Computed values

With r²SCAN+rVV10, we obtain for the reaction CoCp2 → Co(C5H5)* + C5H5* (dissociative adsorption) on clean (0001) surface of Ru (1.01 nm² surface cell) (remark: the saddle may be that of another motion) a TS bond length r(Co–C), shortest of 5 bonds broken in the reaction of 2.07 Å, a length of the longest of 5 scissile Co–C bonds in the TS geometry of 3.70 Å and a lower bound on ν_imag at the transition state of 42 1/cm.